Computed values

Within LDA, MgSn3O4 (P4mm, tetragonal) is found to have a computed energy band gap of 1.18 eV. CrTaS4 (P-6m2, hexagonal) (+4.5% (0001) biaxial strain, out-of-plane dimension fixed) was studied in rev-vdW-DF2, where its computed energy band gap equals 0.00 eV. VPt2Se6 (C2/m, monoclinic) ((001) plane strained biaxially by -4.5%) was studied in PBE+D3(BJ), where its computed energy band gap equals 0.00 eV. Mg6O5S (P2/m, monoclinic) (uniaxial strain ∥ [010]: -2.25%, transverse dimensions constant) was studied in HSE06@PBE, where its computed energy band gap equals 3.05 eV.